Relaxed structures from a DFT study of these cases:
- Si on N's site with added H near the interface of Si3N4 on the polar faces of GaN
- Si on N's site near the interface of Si3N4 on the polar faces of GaN

They can include metastable forms and reference structures, such as a clean host or a free molecule. Learned potentials proposed many of the starting structures, and made any amorphous part.

A periodic cell (Ga75H21N145Si51, charge -1), relaxed in HSE06:
292
Lattice="11.4786 0 0 -0.4415 11.4701 0 -0.2932 -0.2245 23.9293" pbc="T T T"
N 10.162 1.24 0.426
N 0.032 6.63 0.518
N 9.183 4.403 0.661
N 6.128 4.979 0.747
N 1.692 0.444 0.821
N 6.993 1.967 0.803
N 3.841 2.716 0.831
N 0.766 3.564 0.818
N 3.062 5.772 0.846
N 2.174 8.861 0.796
N 10.537 9.646 0.753
N 4.305 11.092 0.775
N 8.297 7.36 0.899
N 5.252 8.079 0.875
N 7.403 10.414 0.976
Ga 8.736 2.503 1.254
Ga 1.794 7.034 1.334
Ga 10.13 7.847 1.316
Ga 9.218 10.98 1.281
Ga 0.406 1.68 1.353
Ga 5.693 3.174 1.408
Ga 10.949 4.867 1.39
Ga 7.843 5.559 1.43
Ga 4.751 6.262 1.41
Ga 0.851 10.189 1.351
Ga 6.528 0.279 1.462
Ga 3.374 0.905 1.452
Ga 2.584 4.088 1.458
Ga 6.987 8.626 1.523
Ga 3.912 9.34 1.492
N 9.203 10.961 3.247
N 0.357 1.74 3.324
N 8.796 2.512 3.264
N 10.965 4.816 3.297
N 7.87 5.536 3.338
N 1.712 7.097 3.306
N 10.106 7.851 3.269
N 0.836 10.132 3.311
N 6.532 0.201 3.405
N 3.477 0.951 3.398
N 5.654 3.261 3.363
N 2.571 4.005 3.396
N 4.817 6.319 3.372
N 6.986 8.63 3.419
N 3.905 9.368 3.406
Ga -0.031 6.585 3.941
Ga 8.322 7.332 3.943
Ga 10.536 9.685 3.891
Ga 1.684 0.449 3.985
Ga 10.091 1.242 3.988
Ga 7.014 2 3.966
Ga 3.901 2.737 4.027
Ga 0.804 3.508 3.993
Ga 9.212 4.277 3.976
Ga 6.103 5.031 4.015
Ga 3.026 5.811 3.981
Ga 2.114 8.863 4.016
Ga 7.46 10.427 4.004
Ga 5.227 8.088 4.055
Ga 4.343 11.158 4.062
N -0.029 6.544 5.85
N 8.288 7.331 5.848
N 10.54 9.724 5.806
N 10.093 1.24 5.948
N 7.013 1.986 5.934
N 0.816 3.507 5.944
N 9.218 4.289 5.926
N 6.113 5.028 5.95
N 3.026 5.804 5.94
N 1.696 0.461 5.952
N 3.906 2.742 5.972
N 5.216 8.098 5.985
N 2.112 8.874 5.966
N 7.463 10.409 5.957
N 4.346 11.155 6.002
Ga 10.105 7.894 6.347
Ga 6.569 0.201 6.608
Ga 3.451 0.965 6.621
Ga 0.385 1.731 6.623
Ga 8.768 2.51 6.591
Ga 5.677 3.243 6.591
Ga 2.58 4.024 6.599
Ga 10.99 4.8 6.588
Ga 7.884 5.57 6.561
Ga 4.786 6.299 6.6
Ga 1.695 7.077 6.598
Ga 7.008 8.614 6.584
Ga 3.878 9.366 6.619
Ga 0.785 10.154 6.626
Ga 9.232 10.913 6.615
N 8.749 2.546 8.543
N 5.661 3.212 8.542
N 11.033 4.69 8.543
N 7.811 5.505 8.497
N 1.817 7.051 8.541
N 6.883 8.653 8.527
N 6.555 0.192 8.57
N 3.481 0.982 8.576
N 0.408 1.711 8.602
N 2.597 4.005 8.564
N 4.813 6.276 8.55
Si 10.119 7.954 8.556
N 3.846 9.366 8.559
N 0.871 10.232 8.6
N 9.195 11.028 8.575
Ga 9.214 4.345 9.137
Ga 10.077 1.304 9.201
Ga 7.003 1.976 9.186
Ga 3.913 2.744 9.22
Ga 6.109 4.975 9.168
Ga 3.066 5.776 9.211
Ga 0.096 6.446 9.218
Ga 8.122 7.297 9.196
Ga 5.168 8.091 9.151
Ga 2.087 8.854 9.229
Ga 7.465 10.388 9.192
Ga 4.327 11.134 9.174
Ga 1.76 0.478 9.293
Ga 0.862 3.471 9.251
Ga 10.597 9.928 9.435
N 9.201 4.351 11.074
N 6.137 4.969 11.128
N 8.275 7.356 11.126
N 5.228 8.047 11.097
N 4.284 11.088 11.121
N 10.064 1.265 11.152
N 6.996 1.96 11.163
N 3.903 2.753 11.182
N 3.024 5.792 11.164
N -0.01 6.58 11.151
N 2.128 8.832 11.203
N 7.442 10.396 11.177
N 1.742 0.437 11.291
N 0.841 3.511 11.258
N 10.568 9.818 11.462
Ga 6.484 0.153 11.714
Ga 8.772 2.577 11.709
Ga 10.966 4.838 11.702
Ga 4.808 6.247 11.722
Ga 10.092 7.9 11.675
Ga 6.975 8.601 11.743
Ga 5.67 3.21 11.784
Ga 7.858 5.606 11.765
Ga 3.915 9.278 11.753
Ga 3.512 0.965 11.866
Ga 0.359 1.704 11.865
Ga 2.611 4.047 11.93
Ga 1.7 7.042 11.86
Ga 9.119 11.034 11.925
Ga 0.941 10.118 12.064
H 0.201 1.513 13.411
H 3.826 1.137 13.466
N 6.108 -0.003 13.553
N 8.928 2.951 13.573
N 10.785 5.179 13.633
N 5.016 6.089 13.622
N 9.99 7.794 13.61
N 6.972 8.284 13.635
N 8.066 5.76 13.684
N 2.949 4.267 13.814
N 1.405 7.126 13.781
N 4.056 8.663 13.768
N 5.574 3.125 13.881
N 9.016 0.008 13.968
N 1.594 9.815 13.996
H 6.543 3.372 14.106
H -0.03 4.521 14.061
Si 9.143 4.566 14.116
Si 8.401 7.411 14.15
H 4.264 9.6 14.141
Si 5.491 7.597 14.215
Si -0.229 6.831 14.263
Si 4.553 4.635 14.367
H 0.453 2.645 14.478
Si 2.388 8.329 14.51
H 9.315 10.98 14.508
Si 5.576 1.322 14.569
Si 6.948 11.181 14.635
Si 8.82 1.718 14.735
N 0.559 3.378 15.182
N 7.236 1.371 15.297
Si 2.178 3.901 15.282
Si 0.906 10.591 15.276
N 1.523 0.798 15.521
N 10.681 10.638 15.691
N 9.198 4.304 15.781
N 4.65 0.449 15.911
N 10.096 1.827 15.924
N 3.368 2.731 15.858
N 5.692 7.636 15.928
N 8.474 7.862 15.862
N 6.582 10.17 15.938
N -0.394 6.783 16.021
N 4.701 4.822 16.1
Si 10.615 3.447 16.189
N 2.806 8.034 16.201
Si -0.099 0.798 16.286
Si 3.023 1.169 16.289
H 9.054 5.098 16.389
N 1.95 5.246 16.413
Si 7.038 8.583 16.438
Si 9.806 7.58 16.9
Si 4.381 7.924 16.922
N 1.294 10.029 16.918
Si 5.27 10.861 16.925
Si 4.532 3.331 16.989
H 6.401 2.031 17.056
Si 3.446 5.387 17.212
Si 0.492 5.748 17.155
Si -0.359 10.195 17.311
N 4.25 9.573 17.543
N 11.074 4.209 17.623
Si 2.516 9.159 17.613
N 5.684 2.34 17.719
H 6.814 6.045 17.842
N 2.589 1.348 17.933
N 10.307 8.909 17.945
N -0.142 0.312 18.011
N 9.403 6.429 18.094
N 4.067 6.688 18.114
N 6.848 0.115 18.179
N 3.501 3.995 18.21
N 7.088 8.763 18.155
H 2.038 0.611 18.342
N 0.607 6.743 18.59
H 8.744 2.141 18.675
Si 7.932 5.988 18.797
Si 2.676 2.721 18.941
Si 7.37 10.355 18.878
N 9.652 2.206 19.124
Si 10.065 3.888 19.055
Si 5.904 1.27 19.151
N 8.358 4.423 19.339
N 2.115 8.838 19.343
Si 10.367 0.682 19.423
Si 10.572 6.511 19.376
N 8.979 10.669 19.501
Si 10.11 9.294 19.642
Si 6.505 8.12 19.717
Si 4.28 6.27 19.828
Si 1.606 7.258 19.938
N 4.981 -0.073 19.953
N 1.303 3.025 19.963
N 3.819 2.283 20.12
N 10.934 4.976 20.077
N 5.43 4.896 20.174
N 7.499 6.854 20.247
N 2.567 5.854 20.272
N 9.899 7.77 20.318
N 4.9 7.919 20.274
N 6.641 9.749 20.315
N 6.4 2.475 20.359
Si 7.111 4.041 20.433
N 2.143 0.312 20.505
Si 1.129 4.652 20.608
N -0.023 9.885 20.593
Si 1.722 10.057 20.58
Si 3.776 0.724 20.8
Si 4.898 3.356 20.753
Si 4.787 9.737 20.801
Si 1.136 1.596 21.049
N 10.996 0.929 21.135
H -0.379 10.702 21.103
N 0.698 7.356 21.543
Si 8.694 7.366 21.464
H 0.155 8.217 21.495
N 3.146 9.884 21.67
Si 7.269 10.089 21.91
N 8.374 0.277 22.143
N 7.363 4.297 22.165
N 0.776 4.825 22.313
N 9.545 6.019 22.348
N 8.204 8.738 22.31
N 4.517 3.627 22.406
N 5.535 10.148 22.396
H 7.575 0.814 22.494
N 4.079 0.935 22.472
Si 9.81 1.258 22.501
N 1.682 2.301 22.526
N 10.126 3.031 22.505
H 5.491 6.111 22.549
Si -0.168 6.228 22.634
Si 8.971 4.389 22.824
Si 5.784 4.715 22.932
Si 3.429 2.401 23.042
Si 0.384 3.347 23.031
Si 4.059 10.828 22.958
H 1.956 8.639 23.708
H 10.171 9.405 23.665
H 7.949 7.292 23.82
H 4.981 7.903 23.787
H 6.886 10.116 23.925

A periodic cell (Ga75H21N146Si50), relaxed in r2SCAN:
292
Lattice="11.4786 0 0 -0.4415 11.4701 0 -0.2932 -0.2245 23.9293" pbc="T T T"
H 7.249 10.293 0.009
N 10.147 1.21 0.43
N 0.015 6.614 0.537
N 9.171 4.388 0.669
N 1.662 0.403 0.833
N 6.975 1.946 0.776
N 3.819 2.693 0.83
N 0.746 3.545 0.827
N 6.114 4.962 0.754
N 2.138 8.84 0.837
N 10.519 9.615 0.781
N 4.282 11.073 0.77
N 3.032 5.759 0.854
N 8.285 7.337 0.911
N 5.239 8.063 0.878
N 7.405 10.388 1.001
Ga 8.72 2.476 1.24
Ga 10.114 7.823 1.348
Ga 9.221 10.949 1.328
Ga 6.512 0.255 1.438
Ga 0.386 1.655 1.361
Ga 5.674 3.149 1.398
Ga 10.936 4.856 1.413
Ga 7.829 5.541 1.446
Ga 4.729 6.244 1.402
Ga 1.763 7.012 1.373
Ga 0.811 10.162 1.409
Ga 3.344 0.879 1.453
Ga 2.566 4.067 1.461
Ga 6.976 8.597 1.542
Ga 3.89 9.321 1.485
N 0.336 1.712 3.337
N 8.779 2.474 3.251
N 10.95 4.812 3.328
N 10.079 7.819 3.303
N 9.205 10.902 3.306
N 6.506 0.172 3.384
N 3.435 0.917 3.402
N 5.625 3.231 3.352
N 2.548 3.976 3.397
N 7.85 5.517 3.358
N 4.79 6.292 3.366
N 1.666 7.069 3.356
N 6.975 8.59 3.442
N 3.875 9.342 3.402
N 0.767 10.091 3.382
Ga 6.99 1.972 3.943
Ga 1.648 0.41 4.011
Ga 10.07 1.204 3.998
Ga 3.873 2.702 4.023
Ga 0.78 3.484 3.992
Ga 9.193 4.241 3.963
Ga 6.075 5.001 4.001
Ga 3.001 5.781 3.973
Ga -0.084 6.583 4.023
Ga 8.325 7.305 3.993
Ga 5.201 8.06 4.037
Ga 2.09 8.844 4.037
Ga 10.49 9.598 4.032
Ga 7.433 10.406 4.003
Ga 4.316 11.134 4.046
N 10.073 1.189 5.949
N 6.981 1.967 5.905
N 0.79 3.483 5.943
N 9.201 4.252 5.905
N 6.078 4.994 5.939
N 3.001 5.774 5.932
N 8.291 7.295 5.916
N 7.425 10.393 5.941
N 1.641 0.384 5.992
N 3.867 2.698 5.974
N -0.094 6.56 5.967
N 5.189 8.07 5.966
N 2.092 8.863 5.988
N 10.46 9.552 6.016
N 4.308 11.136 5.983
Ga 7.85 5.507 6.533
Ga 6.975 8.599 6.526
Ga 6.528 0.19 6.573
Ga 3.403 0.92 6.628
Ga 0.358 1.702 6.613
Ga 8.741 2.472 6.556
Ga 5.642 3.209 6.579
Ga 2.555 3.995 6.589
Ga 10.962 4.765 6.589
Ga 4.762 6.275 6.579
Ga 1.697 7.06 6.575
Ga 3.871 9.35 6.604
Ga 10.016 7.771 6.727
Ga 0.72 10.079 6.69
Ga 9.184 10.878 6.694
N 6.474 0.211 8.523
N 8.722 2.554 8.495
N 5.637 3.219 8.531
N 2.572 4.001 8.547
N 10.994 4.829 8.537
N 7.858 5.551 8.467
N 4.779 6.273 8.525
N 1.734 7.077 8.509
N 7.023 8.598 8.461
N 3.928 9.34 8.541
N 3.378 0.92 8.589
N 0.388 1.739 8.576
N 9.098 11.009 8.587
N 0.779 10.055 8.721
Ga 8.455 7.357 8.951
Ga 10.057 1.277 9.09
Ga 9.205 4.321 9.1
Ga 6.122 5.004 9.123
Ga -0.088 6.755 9.07
Ga 5.274 8.056 9.109
Ga 7.393 10.405 9.081
Ga 6.989 1.972 9.157
Ga 3.875 2.717 9.198
Ga 0.821 3.528 9.222
Ga 3.009 5.777 9.177
Ga 4.295 11.133 9.174
Ga 1.631 0.419 9.326
Ga 2.202 8.81 9.251
N -0.18 9.134 9.451
N 10.918 9.532 10.683
N 8.427 7.391 10.915
N 10.113 1.262 11.041
N 9.222 4.318 11.039
N -0.014 6.604 11.004
N 5.3 8.036 11.048
N 7.019 1.96 11.134
N 6.179 4.994 11.077
N 3.035 5.797 11.129
N 7.444 10.385 11.056
Ga 9.365 10.828 11.125
N 4.321 11.098 11.123
N 3.923 2.759 11.165
N 0.853 3.522 11.231
N 2.237 8.831 11.2
N 1.757 0.447 11.309
Ga 10.987 4.856 11.594
Ga 7.92 5.637 11.631
Ga 10.171 7.895 11.557
Ga 7.061 8.596 11.617
Ga 6.551 0.149 11.698
Ga 8.805 2.517 11.681
Ga 5.706 3.231 11.744
Ga 4.833 6.252 11.674
Ga 4.006 9.279 11.746
Ga 3.542 0.972 11.828
Ga 0.35 1.708 11.845
Ga 1.717 7.062 11.781
Ga 2.622 4.052 11.902
Ga 0.977 10.107 12.022
H 0.158 1.56 13.386
N 6.114 0.018 13.531
H 3.943 1.212 13.488
N 8.95 2.938 13.549
N 10.815 5.262 13.547
N 7.012 8.29 13.531
Ga 10.172 10.159 13.545
N 8.169 5.826 13.563
N 5.053 6.101 13.576
N 10.031 7.98 13.563
N 1.43 7.173 13.719
N 4.132 8.661 13.742
N 5.577 3.178 13.816
N 2.962 4.293 13.782
H 0.031 4.624 13.971
Si 9.183 4.579 14.033
N 1.775 9.844 14.031
H 6.546 3.39 14.073
Si 8.405 7.453 14.097
H 4.329 9.602 14.118
Si -0.175 6.88 14.233
Si 5.543 7.603 14.165
N 8.981 -0.021 14.32
Si 4.574 4.66 14.328
H 0.436 2.7 14.389
Si 5.468 1.353 14.494
Si 2.473 8.326 14.489
Si 6.864 11.249 14.7
Si 8.766 1.763 14.789
N 0.56 3.417 15.115
Si 2.188 3.914 15.243
H 8.975 11.102 15.18
N 7.141 1.459 15.303
Si 1.081 10.615 15.293
N 1.551 0.825 15.507
N 10.783 10.593 15.582
N 9.22 4.337 15.705
N 3.388 2.745 15.831
N 8.498 7.924 15.803
N 4.613 0.425 15.909
N 10.108 1.853 15.928
N 5.732 7.628 15.888
N 6.517 10.173 15.94
N -0.383 6.818 15.977
Si 10.634 3.476 16.147
N 4.716 4.84 16.069
Si -0.072 0.816 16.235
N 2.841 8.007 16.18
Si 3.041 1.197 16.302
H 9.043 5.116 16.326
N 1.956 5.259 16.378
Si 7.04 8.604 16.427
Si 9.803 7.588 16.872
Si 4.416 7.902 16.899
N 1.351 10.041 16.934
Si 5.231 10.856 16.938
H 6.384 2.029 17.024
Si 4.552 3.352 16.973
Si 0.507 5.763 17.13
Si 3.452 5.398 17.185
Si -0.315 10.171 17.272
N 11.078 4.228 17.586
Si 2.546 9.124 17.629
N 4.265 9.541 17.559
N 5.687 2.347 17.71
H 6.811 6.029 17.813
N -0.159 0.282 17.931
N 2.571 1.376 17.928
N 10.313 8.916 17.903
N 9.391 6.434 18.053
N 4.086 6.683 18.1
N 7.106 8.755 18.14
N 6.851 0.113 18.169
N 3.497 4.007 18.182
H 2.069 0.615 18.357
H 8.778 2.128 18.569
N 0.605 6.751 18.567
Si 7.925 5.978 18.772
Si 2.672 2.747 18.936
Si 7.368 10.353 18.871
Si 10.067 3.881 19.029
Si 5.917 1.272 19.143
N 9.661 2.196 19.073
N 8.357 4.414 19.314
Si 10.564 6.505 19.345
N 2.114 8.823 19.344
Si 10.366 0.672 19.383
N 8.982 10.664 19.472
Si 10.109 9.289 19.619
Si 6.505 8.113 19.709
Si 4.281 6.261 19.823
N 4.972 -0.071 19.937
Si 1.599 7.251 19.945
N 1.29 3.024 19.954
N 3.807 2.298 20.116
N 10.927 4.974 20.053
N 5.427 4.888 20.161
N 7.5 6.844 20.226
N 2.561 5.846 20.264
N 9.893 7.763 20.286
N 4.899 7.91 20.269
N 6.639 9.742 20.304
N 6.401 2.465 20.36
Si 7.116 4.031 20.424
N 2.14 0.308 20.491
Si 1.117 4.643 20.61
N -0.029 9.882 20.566
Si 1.719 10.052 20.578
Si 3.773 0.734 20.785
Si 4.897 3.355 20.756
Si 4.778 9.726 20.795
Si 1.125 1.588 21.04
N 10.984 0.926 21.101
H -0.391 10.697 21.08
Si 8.695 7.358 21.454
H 0.149 8.215 21.511
N 0.692 7.353 21.554
N 3.134 9.864 21.667
Si 7.255 10.081 21.908
N 8.357 0.271 22.125
N 7.358 4.293 22.161
N 0.76 4.814 22.314
N 9.541 6.012 22.344
N 8.205 8.733 22.297
N 4.509 3.623 22.409
N 5.524 10.138 22.391
H 7.559 0.809 22.485
N 4.071 0.926 22.46
Si 9.796 1.24 22.489
N 1.665 2.284 22.525
N 10.113 3.015 22.502
H 5.489 6.106 22.555
Si -0.173 6.223 22.651
Si 8.961 4.38 22.828
Si 5.778 4.708 22.939
Si 3.418 2.389 23.041
Si 0.37 3.333 23.037
Si 4.042 10.814 22.954
H 1.89 8.62 23.744
H 10.163 9.383 23.689
H 7.944 7.262 23.829
H 4.979 7.892 23.788

A periodic cell (Ga75H22N145Si51, charge -2), relaxed in r2SCAN:
293
Lattice="11.4786 0 0 -0.4415 11.4701 0 -0.2932 -0.2245 23.9293" pbc="T T T"
N 10.167 1.241 0.422
N 0.039 6.627 0.516
N 9.185 4.401 0.664
N 10.539 9.644 0.727
N 1.697 0.446 0.78
N 6.996 1.97 0.78
N 3.842 2.714 0.838
N 0.771 3.561 0.823
N 6.13 4.975 0.755
N 3.072 5.765 0.805
N 5.266 8.067 0.847
N 2.185 8.859 0.768
N 4.31 11.106 0.772
N 8.297 7.351 0.888
N 7.403 10.415 0.966
Ga 8.737 2.503 1.263
Ga 1.807 7.029 1.32
Ga 10.133 7.846 1.303
Ga 0.857 10.19 1.326
Ga 9.221 10.98 1.271
Ga 0.415 1.671 1.361
Ga 5.695 3.169 1.419
Ga 10.952 4.863 1.4
Ga 7.845 5.556 1.44
Ga 4.748 6.26 1.415
Ga 6.534 0.285 1.464
Ga 3.366 0.902 1.465
Ga 2.591 4.096 1.47
Ga 6.992 8.624 1.514
Ga 3.934 9.339 1.454
N 10.107 7.845 3.244
N 9.205 10.967 3.226
N 0.369 1.729 3.327
N 8.799 2.513 3.265
N 10.968 4.808 3.298
N 7.867 5.532 3.341
N 1.718 7.094 3.277
N 0.84 10.127 3.276
N 6.542 0.21 3.402
N 3.47 0.947 3.404
N 5.653 3.258 3.368
N 2.574 4.014 3.403
N 4.811 6.321 3.372
N 6.996 8.632 3.406
N 3.949 9.379 3.352
Ga -0.025 6.588 3.932
Ga 8.329 7.333 3.943
Ga 10.539 9.681 3.872
Ga 1.682 0.421 4.022
Ga 10.097 1.24 3.99
Ga 7.019 2.004 3.979
Ga 3.895 2.736 4.04
Ga 0.809 3.501 4.005
Ga 9.216 4.28 3.986
Ga 6.097 5.034 4.024
Ga 3.015 5.826 4.018
Ga 2.156 8.871 3.955
Ga 7.469 10.428 4.003
Ga 5.238 8.092 4.05
Ga 4.352 11.159 4.057
N -0.049 6.524 5.823
N 8.277 7.322 5.838
N 2.256 8.909 5.84
N 10.499 9.73 5.761
N 10.095 1.246 5.948
N 7.018 1.998 5.941
N 9.214 4.291 5.931
N 1.684 0.404 5.98
N 3.893 2.743 5.983
N 0.818 3.491 5.953
N 6.098 5.03 5.956
N 2.992 5.838 5.966
N 5.249 8.095 5.977
N 7.461 10.415 5.955
N 4.369 11.183 5.997
Ga 10.109 7.897 6.353
Ga 6.579 0.213 6.61
Ga 3.431 0.951 6.627
Ga 0.4 1.703 6.632
Ga 8.776 2.515 6.598
Ga 5.667 3.245 6.596
Ga 2.573 4.05 6.607
Ga 10.995 4.803 6.582
Ga 7.876 5.575 6.563
Ga 4.764 6.311 6.602
Ga 1.625 7.215 6.634
Ga 7.025 8.61 6.585
Ga 3.925 9.382 6.594
Ga 9.239 10.913 6.602
Ga 0.788 9.991 6.665
H 0.475 8.438 7.3
N 5.665 3.216 8.55
N 11.036 4.703 8.545
N 7.81 5.507 8.5
N 6.877 8.659 8.529
N 3.843 9.374 8.547
N 6.558 0.198 8.576
N 3.486 0.993 8.588
N 0.411 1.728 8.617
N 8.754 2.553 8.551
N 2.602 4.005 8.578
N 4.82 6.28 8.557
N 1.849 7.039 8.596
Si 10.082 7.95 8.561
N 9.199 11.036 8.57
N 0.891 10.291 8.688
Ga 9.219 4.357 9.136
Ga 5.16 8.101 9.146
Ga 10.084 1.307 9.204
Ga 7.008 1.981 9.188
Ga 3.919 2.749 9.222
Ga 6.112 4.981 9.167
Ga 3.078 5.77 9.229
Ga 0.1 6.474 9.21
Ga 8.112 7.301 9.223
Ga 2.078 8.865 9.237
Ga 7.474 10.389 9.184
Ga 4.324 11.137 9.168
Ga 1.766 0.515 9.334
Ga 0.861 3.487 9.254
Ga 10.613 9.924 9.42
N 9.2 4.359 11.079
N 6.138 4.978 11.131
N 5.226 8.058 11.1
N 4.283 11.098 11.125
N 10.069 1.27 11.161
N 7 1.964 11.171
N 3.91 2.762 11.197
N 3.033 5.791 11.186
N -0.011 6.592 11.155
N 8.261 7.357 11.158
N 2.133 8.84 11.224
N 7.447 10.399 11.173
N 0.84 3.521 11.272
N 1.752 0.467 11.357
N 10.57 9.822 11.47
Ga 6.492 0.152 11.708
Ga 8.775 2.583 11.711
Ga 10.966 4.852 11.7
Ga 4.812 6.258 11.726
Ga 10.088 7.908 11.672
Ga 5.68 3.222 11.79
Ga 7.855 5.607 11.777
Ga 6.97 8.614 11.751
Ga 3.916 9.288 11.762
Ga 3.53 0.98 11.868
Ga 0.351 1.723 11.895
Ga 2.609 4.053 11.939
Ga 1.703 7.046 11.858
Ga 9.124 11.033 11.921
Ga 0.941 10.126 12.068
H 0.156 1.547 13.433
N 6.102 -0.047 13.542
H 3.952 1.184 13.502
N 8.924 2.956 13.579
N 10.779 5.186 13.638
N 5.015 6.104 13.628
N 9.994 7.804 13.617
N 6.973 8.301 13.647
N 8.059 5.767 13.701
N 2.953 4.264 13.821
N 1.411 7.121 13.789
N 4.06 8.671 13.782
N 5.582 3.146 13.872
N 9.009 0.004 13.969
N 1.6 9.815 14.008
H 6.551 3.378 14.113
H -0.028 4.526 14.055
Si 9.136 4.569 14.125
H 4.265 9.613 14.149
Si 8.404 7.423 14.151
Si 5.494 7.609 14.224
Si -0.224 6.837 14.266
Si 4.563 4.643 14.362
Si 5.518 1.296 14.519
H 0.438 2.654 14.466
Si 2.392 8.328 14.515
H 9.31 10.972 14.501
Si 6.939 11.173 14.631
Si 8.797 1.714 14.731
N 0.553 3.376 15.185
N 7.206 1.367 15.273
Si 2.176 3.892 15.282
Si 0.901 10.589 15.28
N 1.513 0.799 15.517
N 10.674 10.63 15.698
N 9.192 4.309 15.793
N 4.632 0.422 15.911
N 10.076 1.824 15.929
N 3.365 2.719 15.862
N 5.695 7.634 15.939
N 8.478 7.869 15.867
N 6.58 10.168 15.944
N -0.387 6.788 16.028
N 4.712 4.818 16.099
Si 10.608 3.443 16.194
N 2.805 8.032 16.21
Si -0.114 0.797 16.284
Si 3.014 1.158 16.292
H 9.056 5.111 16.395
N 1.956 5.243 16.413
Si 7.041 8.583 16.445
Si 9.809 7.585 16.904
Si 4.38 7.919 16.93
N 1.295 10.034 16.93
Si 5.264 10.855 16.925
H 6.4 2.024 17.037
Si 4.539 3.326 16.982
Si 3.454 5.382 17.211
Si 0.502 5.748 17.156
Si -0.36 10.197 17.319
N 11.078 4.201 17.628
Si 2.516 9.161 17.622
N 4.254 9.567 17.562
N 5.695 2.338 17.713
H 6.816 6.038 17.837
N 2.587 1.339 17.939
N -0.148 0.316 18.015
N 10.311 8.911 17.957
N 9.401 6.433 18.096
N 4.072 6.681 18.119
N 6.863 0.113 18.178
N 3.502 3.988 18.204
N 7.095 8.759 18.161
H 2.036 0.602 18.352
H 8.747 2.133 18.646
N 0.611 6.739 18.596
Si 7.93 5.985 18.796
Si 2.67 2.722 18.937
Si 7.377 10.352 18.884
Si 5.922 1.266 19.147
N 9.639 2.2 19.131
Si 10.063 3.881 19.059
N 8.355 4.419 19.336
Si 10.362 0.681 19.429
Si 10.572 6.506 19.377
N 2.111 8.838 19.353
N 8.982 10.665 19.515
Si 6.506 8.12 19.725
Si 10.114 9.291 19.657
Si 4.282 6.266 19.835
N 4.979 -0.069 19.949
N 1.292 3.018 19.958
Si 1.609 7.256 19.95
N 3.807 2.296 20.124
N 10.929 4.972 20.08
N 5.432 4.892 20.165
N 7.501 6.852 20.249
N 2.57 5.848 20.278
N 9.905 7.764 20.323
N 4.901 7.915 20.284
N 6.641 9.75 20.319
N 6.399 2.467 20.362
Si 7.115 4.03 20.436
N 2.145 0.31 20.511
Si 1.125 4.643 20.612
N -0.025 9.882 20.615
Si 1.723 10.056 20.596
Si 3.778 0.736 20.795
Si 4.896 3.359 20.754
Si 4.785 9.736 20.806
N 10.994 0.929 21.136
Si 1.134 1.592 21.054
H -0.382 10.702 21.123
Si 8.698 7.364 21.47
H 0.173 8.225 21.525
N 0.71 7.359 21.56
N 3.145 9.876 21.681
Si 7.268 10.096 21.915
N 8.368 0.287 22.139
N 7.365 4.293 22.167
N 0.777 4.823 22.314
N 9.547 6.018 22.349
N 8.211 8.745 22.305
N 4.518 3.632 22.408
N 5.535 10.153 22.399
H 7.574 0.815 22.525
N 4.085 0.942 22.465
Si 9.808 1.262 22.505
N 1.685 2.303 22.525
N 10.129 3.035 22.5
H 5.504 6.109 22.551
Si -0.161 6.228 22.646
Si 8.972 4.388 22.829
Si 5.787 4.713 22.945
Si 0.389 3.347 23.04
Si 4.059 10.837 22.964
Si 3.431 2.404 23.051
H 10.165 9.404 23.636
H 1.964 8.628 23.677
H 7.937 7.268 23.808
H 5.002 7.871 23.756
H 6.872 10.117 23.918
